{"formula": "the gas-phase reaction MoO2Br2 + HOSiH2OSiH2OH → MoO2(OSiH2OSiH2OH)Br + HBr", "case": "second reactant: a molecular model of a pair of neighbouring silanols; surface modeled: silica", "xc": "transition-state theory with Eckart tunneling on r2SCAN-D4//ωB97X-D3(BJ)", "remark": "not checked against measurements; a proton relay through the neighboring OH wasn't searched, and can be far lower; another of the model's groups binds in the highest saddle, which may lie too low", "log10 rate constant (cm3 molecule-1 s-1, 100 °C, high-P limit)": -17.0, "log10 rate constant (cm3 molecule-1 s-1, 200 °C, high-P limit)": -16.9, "log10 rate constant (cm3 molecule-1 s-1, 300 °C, high-P limit)": -16.9, "log10 rate constant (cm3 molecule-1 s-1, 400 °C, high-P limit)": -16.8}
{"formula": "gas-phase oxidative addition of NH₃ to IrCl₃ to form IrH(NH₂)Cl₃", "xc": "transition-state theory with Eckart tunneling on r2SCAN-D4//ωB97X-D3(BJ)", "remark": "the same calculation in ωB97M-V missed its lab check on rates; needs a change of spin, so may be far slower; may be far slower at low pressure; the pair may be trapped as a complex; strong spin-orbit coupling is left out", "log10 k (k in cm³ molecule⁻¹ s⁻¹, 100 °C, triplet path, high-pressure limit)": -9.6, "log10 k (k in cm³ molecule⁻¹ s⁻¹, 200 °C, triplet path, high-pressure limit)": -10.3, "log10 k (k in cm³ molecule⁻¹ s⁻¹, 300 °C, triplet path, high-pressure limit)": -10.8, "log10 k (k in cm³ molecule⁻¹ s⁻¹, 400 °C, triplet path, high-pressure limit)": -11.2}
{"formula": "gas-phase reaction MoH2Cp2 + Si(OH)(OSiH3)3 → MoHCp2(OH) + SiH(OSiH3)3", "case": "second reactant: a molecular model of a lone silanol; surface modeled: silica", "xc": "transition-state theory with Eckart tunneling on PBE0-D3(BJ)//ωB97X-D3(BJ)", "remark": "not checked against measurements", "log10 rate constant (cm3 molecule-1 s-1, 100 °C, high-P limit)": -42.7, "log10 rate constant (cm3 molecule-1 s-1, 200 °C, high-P limit)": -37.4, "log10 rate constant (cm3 molecule-1 s-1, 300 °C, high-P limit)": -33.9, "log10 rate constant (cm3 molecule-1 s-1, 400 °C, high-P limit)": -31.4}
{"formula": "gas-phase formation of MoO₂(SiCl₃)F and HF from MoO₂F₂ and SiHCl₃ by silylation", "xc": "transition-state theory with Eckart tunneling on CCSD(T)//ωB97X-D3(BJ)", "remark": "not checked against measurements; its basis overbinds saddles with such heavy atoms, so the barrier is probably too low", "log10 rate constant (cm3 molecule-1 s-1, 100 °C, high-P limit)": -39.5, "log10 rate constant (cm3 molecule-1 s-1, 200 °C, high-P limit)": -34.3, "log10 rate constant (cm3 molecule-1 s-1, 300 °C, high-P limit)": -30.8, "log10 rate constant (cm3 molecule-1 s-1, 400 °C, high-P limit)": -28.3}
{"formula": "gas-phase protolysis Ru(EtCp)2 + HCl → Ru(EtCp)Cl + EtCpH", "case": "EtCpH: 1-ethylcyclopentadiene", "xc": "transition-state theory with Eckart tunneling on PBE0-D3(BJ)//ωB97X-D3(BJ)", "remark": "the same calculation in ωB97M-V missed its lab check on rates", "log10 rate constant (cm3 molecule-1 s-1, 100 °C, high-P limit)": -32.2, "log10 rate constant (cm3 molecule-1 s-1, 200 °C, high-P limit)": -27.5, "log10 rate constant (cm3 molecule-1 s-1, 300 °C, high-P limit)": -25.0, "log10 rate constant (cm3 molecule-1 s-1, 400 °C, high-P limit)": -23.2}
{"formula": "gas-phase formation of BCl₂SiHCl₂ and HCl from BCl₃ and SiH₂Cl₂ by silylation", "xc": "transition-state theory with Eckart tunneling on r2SCAN-D4//ωB97X-D3(BJ)", "remark": "not checked against measurements", "log10 rate constant (cm3 molecule-1 s-1, 100 °C, high-P limit)": -37.1, "log10 rate constant (cm3 molecule-1 s-1, 200 °C, high-P limit)": -32.3, "log10 rate constant (cm3 molecule-1 s-1, 300 °C, high-P limit)": -29.1, "log10 rate constant (cm3 molecule-1 s-1, 400 °C, high-P limit)": -26.9}
{"formula": "vapor-phase conversion of SiBr₄ and Al(CH₃)₃ into SiBr₃CH₃ and Al(CH₃)₂Br by exchange of ligands", "xc": "transition-state theory with Eckart tunneling on ωB97M-V//ωB97X-D3(BJ)", "remark": "not checked against measurements", "log10 rate constant (cm3 molecule-1 s-1, 100 °C, high-P limit)": -26.4, "log10 rate constant (cm3 molecule-1 s-1, 200 °C, high-P limit)": -24.0, "log10 rate constant (cm3 molecule-1 s-1, 300 °C, high-P limit)": -22.3, "log10 rate constant (cm3 molecule-1 s-1, 400 °C, high-P limit)": -21.1}
{"formula": "vapor-phase conversion of HfF₄ and SiH₂Cl₂ into HfClF₃ and SiH₂ClF by exchange of ligands", "xc": "transition-state theory with Eckart tunneling on PW6B95-D3(BJ)//ωB97X-D3(BJ)", "remark": "not checked against measurements", "log10 rate constant (cm3 molecule-1 s-1, 100 °C, high-P limit)": -18.1, "log10 rate constant (cm3 molecule-1 s-1, 200 °C, high-P limit)": -17.3, "log10 rate constant (cm3 molecule-1 s-1, 300 °C, high-P limit)": -16.7, "log10 rate constant (cm3 molecule-1 s-1, 400 °C, high-P limit)": -16.3}
{"formula": "the gas-phase reaction Hf(MeCp)2(CH3)2 + cyclo[CH2SiH2CH2SiH2] → Hf(CH2SiH2CH2SiH2CH3)(MeCp)2(CH3)", "case": "second reactant: a molecular model of a carbosilane ring of two Si; surface modeled: a low-k organosilicate", "xc": "transition-state theory with Eckart tunneling on PBE0-D3(BJ)//ωB97X-D3(BJ)", "remark": "not checked against measurements; another of the model's groups binds in the highest saddle, which may lie too low", "log10 rate constant (cm3 molecule-1 s-1, 100 °C, high-P limit)": -38.4, "log10 rate constant (cm3 molecule-1 s-1, 200 °C, high-P limit)": -34.0, "log10 rate constant (cm3 molecule-1 s-1, 300 °C, high-P limit)": -31.1, "log10 rate constant (cm3 molecule-1 s-1, 400 °C, high-P limit)": -29.1}
{"formula": "the gas-phase reaction HfCp2Cl2 + cyclo[NHSiH2NHSiH2] → Hf(NHSiH2NHSiH2Cl)Cp2Cl", "case": "second reactant: a molecular model of a silazane ring of two Si; surface modeled: silicon nitride", "xc": "transition-state theory with Eckart tunneling on PBE0-D3(BJ)//ωB97X-D3(BJ)", "remark": "not checked against measurements; a structure keeps a stray imaginary mode", "log10 rate constant (cm3 molecule-1 s-1, 100 °C, high-P limit)": -18.5, "log10 rate constant (cm3 molecule-1 s-1, 200 °C, high-P limit)": -18.1, "log10 rate constant (cm3 molecule-1 s-1, 300 °C, high-P limit)": -17.8, "log10 rate constant (cm3 molecule-1 s-1, 400 °C, high-P limit)": -17.6}
{"formula": "gas-phase silylation Pt(CH3)3Cp + SiH4 → Pt(SiH3)(CH3)3 + CpH", "xc": "transition-state theory with Eckart tunneling on PBE0-D3(BJ)//ωB97X-D3(BJ)", "remark": "not checked against measurements", "log10 rate constant (cm3 molecule-1 s-1, 100 °C, high-P limit)": -30.5, "log10 rate constant (cm3 molecule-1 s-1, 200 °C, high-P limit)": -27.1, "log10 rate constant (cm3 molecule-1 s-1, 300 °C, high-P limit)": -24.9, "log10 rate constant (cm3 molecule-1 s-1, 400 °C, high-P limit)": -23.2}
{"formula": "gas-phase formation of Zr(SiH₃)Cl₃ and SiH₃Cl from ZrCl₄ and Si₂H₆ by silylation", "xc": "transition-state theory with Eckart tunneling on ωB97M-V//ωB97X-D3(BJ)", "remark": "not checked against measurements", "log10 rate constant (cm3 molecule-1 s-1, 100 °C, high-P limit)": -35.4, "log10 rate constant (cm3 molecule-1 s-1, 200 °C, high-P limit)": -30.9, "log10 rate constant (cm3 molecule-1 s-1, 300 °C, high-P limit)": -28.0, "log10 rate constant (cm3 molecule-1 s-1, 400 °C, high-P limit)": -25.9}
{"formula": "gas-phase ligand exchange Ir(MeCp)(chd) + AlH3 → IrH(chd) + AlH2(MeCp)", "case": "chd: 1,3-cyclohexadiene", "xc": "transition-state theory with Eckart tunneling on r2SCAN-D4//ωB97X-D3(BJ)", "remark": "not checked against measurements; in ωB97M-V at 300 °C it's limited by the products' separation, so only an upper bound", "log10 rate constant (cm3 molecule-1 s-1, 100 °C, high-P limit)": -26.3, "log10 rate constant (cm3 molecule-1 s-1, 200 °C, high-P limit)": -22.1, "log10 rate constant (cm3 molecule-1 s-1, 300 °C, high-P limit)": -19.3, "log10 rate constant (cm3 molecule-1 s-1, 400 °C, high-P limit)": -17.4}
{"formula": "gas-phase protolytic ligand exchange between TiCl₄ and (CH₃)₃CNH₂ forming Ti((CH₃)₃CNH)Cl₃ and HCl", "xc": "transition-state theory with Eckart tunneling on PW6B95-D3(BJ)//ωB97X-D3(BJ)", "remark": "the same calculation in ωB97M-V missed its lab check on rates", "log10 rate constant (cm3 molecule-1 s-1, 100 °C, high-P limit)": -22.3, "log10 rate constant (cm3 molecule-1 s-1, 200 °C, high-P limit)": -20.7, "log10 rate constant (cm3 molecule-1 s-1, 300 °C, high-P limit)": -19.7, "log10 rate constant (cm3 molecule-1 s-1, 400 °C, high-P limit)": -18.9}
{"formula": "gas-phase reaction Ni(dmap)2 + H → Ni(CH₃N(CH₃)CHCH(CH₃)O)(dmap) + H₂", "case": "dmap: 1-dimethylamino-2-propoxide", "xc": "transition-state theory with Eckart tunneling on PBE0-D3(BJ)//ωB97X-D3(BJ)", "remark": "not checked against measurements; spin-contaminated", "log10 rate constant (cm3 molecule-1 s-1, 100 °C, high-P limit)": -12.4, "log10 rate constant (cm3 molecule-1 s-1, 200 °C, high-P limit)": -12.0, "log10 rate constant (cm3 molecule-1 s-1, 300 °C, high-P limit)": -11.7, "log10 rate constant (cm3 molecule-1 s-1, 400 °C, high-P limit)": -11.4}
{"formula": "gas-phase oxidative addition Rh(C2H4)Cp + NH3 → RhH(C2H4)(NH2)Cp", "xc": "transition-state theory with Eckart tunneling on r2SCAN-D4//ωB97X-D3(BJ)", "remark": "the same calculation in ωB97M-V missed its lab check on rates; may be far slower at low pressure", "log10 rate constant (cm3 molecule-1 s-1, 100 °C, high-P limit)": -14.4, "log10 rate constant (cm3 molecule-1 s-1, 200 °C, high-P limit)": -14.2, "log10 rate constant (cm3 molecule-1 s-1, 300 °C, high-P limit)": -14.1, "log10 rate constant (cm3 molecule-1 s-1, 400 °C, high-P limit)": -13.9}
{"formula": "gas-phase reaction Hf(MeCp)2(CH3)2 + SiH3NHSiH3 → Hf(N(SiH3)2)(MeCp)2(CH3) + CH4", "case": "second reactant: a molecular model of an imide bridge; surface modeled: silicon nitride", "xc": "transition-state theory with Eckart tunneling on ωB97M-V//ωB97X-D3(BJ)", "remark": "not checked against measurements", "log10 rate constant (cm3 molecule-1 s-1, 100 °C, high-P limit)": -25.9, "log10 rate constant (cm3 molecule-1 s-1, 200 °C, high-P limit)": -24.2, "log10 rate constant (cm3 molecule-1 s-1, 300 °C, high-P limit)": -23.0, "log10 rate constant (cm3 molecule-1 s-1, 400 °C, high-P limit)": -22.1}
{"formula": "gas-phase abstraction SiH(N(CH3)2)3 + OH → Si(N(CH3)2)3 + H2O", "xc": "transition-state theory with Eckart tunneling on PBE0-D3(BJ)//ωB97X-D3(BJ)", "remark": "overstated, as the saddle lies below the reactants", "log10 rate constant (cm3 molecule-1 s-1, 100 °C, high-P limit)": -10.0, "log10 rate constant (cm3 molecule-1 s-1, 200 °C, high-P limit)": -10.6, "log10 rate constant (cm3 molecule-1 s-1, 300 °C, high-P limit)": -10.9, "log10 rate constant (cm3 molecule-1 s-1, 400 °C, high-P limit)": -11.1}
{"formula": "gas-phase reaction HfCp2Cl2 + B(OH)(OSiH3)2 → Hf(OB(OSiH3)2)CpCl2 + CpH", "case": "second reactant: a molecular model of boron's hydroxyl; surface modeled: silica", "xc": "transition-state theory with Eckart tunneling on PW6B95-D3(BJ)//ωB97X-D3(BJ)", "remark": "not checked against measurements; part of the path wasn't followed, so the barrier may be higher", "log10 rate constant (cm3 molecule-1 s-1, 100 °C, high-P limit)": -27.0, "log10 rate constant (cm3 molecule-1 s-1, 200 °C, high-P limit)": -24.8, "log10 rate constant (cm3 molecule-1 s-1, 300 °C, high-P limit)": -23.3, "log10 rate constant (cm3 molecule-1 s-1, 400 °C, high-P limit)": -22.3}
{"formula": "the gas-phase protolysis MoCl4 + N2H4 → Mo(NH2NH)Cl3 + HCl", "xc": "transition-state theory with Eckart tunneling on r2SCAN-D4//ωB97X-D3(BJ)", "remark": "the same calculation in ωB97M-V missed its lab check on rates; overstated, as the saddle lies below the reactants", "log10 rate constant (cm3 molecule-1 s-1, 100 °C, high-P limit)": -11.2, "log10 rate constant (cm3 molecule-1 s-1, 200 °C, high-P limit)": -11.8, "log10 rate constant (cm3 molecule-1 s-1, 300 °C, high-P limit)": -12.1, "log10 rate constant (cm3 molecule-1 s-1, 400 °C, high-P limit)": -12.3}
{"formula": "gas-phase formation of Ti(SiH₃)Br₃ and HBr from TiBr₄ and SiH₄ by silylation", "xc": "transition-state theory with Eckart tunneling on r2SCAN-D4//ωB97X-D3(BJ)", "remark": "not checked against measurements", "log10 rate constant (cm3 molecule-1 s-1, 100 °C, high-P limit)": -38.8, "log10 rate constant (cm3 molecule-1 s-1, 200 °C, high-P limit)": -33.1, "log10 rate constant (cm3 molecule-1 s-1, 300 °C, high-P limit)": -29.4, "log10 rate constant (cm3 molecule-1 s-1, 400 °C, high-P limit)": -26.7}
{"formula": "the gas-phase ligand exchange MoOF4 + SiH2Cl2 → MoH(O)F3 + SiHCl2F", "xc": "transition-state theory with Eckart tunneling on ωB97M-V//ωB97X-D3(BJ)", "remark": "not checked against measurements", "log10 rate constant (cm3 molecule-1 s-1, 100 °C, high-P limit)": -25.4, "log10 rate constant (cm3 molecule-1 s-1, 200 °C, high-P limit)": -23.1, "log10 rate constant (cm3 molecule-1 s-1, 300 °C, high-P limit)": -21.7, "log10 rate constant (cm3 molecule-1 s-1, 400 °C, high-P limit)": -20.6}
{"formula": "gas-phase reaction SiCl3(CH2CH2CH3) + Si(OOH)(OSiH3)3 → Si(OSiH3)3(OOSiCl2(CH2CH2CH3)) + HCl", "case": "second reactant: a molecular model of a hydroperoxide; surface modeled: silica", "xc": "transition-state theory with Eckart tunneling on PW6B95-D3(BJ)//ωB97X-D3(BJ)", "remark": "not checked against measurements", "log10 rate constant (cm3 molecule-1 s-1, 100 °C, high-P limit)": -28.9, "log10 rate constant (cm3 molecule-1 s-1, 200 °C, high-P limit)": -26.5, "log10 rate constant (cm3 molecule-1 s-1, 300 °C, high-P limit)": -25.0, "log10 rate constant (cm3 molecule-1 s-1, 400 °C, high-P limit)": -23.9}
{"formula": "gas-phase formation of SiH₃SiBr₃ and SiH₃Br from SiBr₄ and Si₂H₆ by silylation", "xc": "transition-state theory with Eckart tunneling on r2SCAN-D4//ωB97X-D3(BJ)", "remark": "not checked against measurements", "log10 rate constant (cm3 molecule-1 s-1, 100 °C, high-P limit)": -48.7, "log10 rate constant (cm3 molecule-1 s-1, 200 °C, high-P limit)": -41.3, "log10 rate constant (cm3 molecule-1 s-1, 300 °C, high-P limit)": -36.5, "log10 rate constant (cm3 molecule-1 s-1, 400 °C, high-P limit)": -33.1}